Computed values

At the PBE level, the (010) surface of Si2CGe in Cm (6.9 Å film) shows a surface energy γ of 0.99 J/m².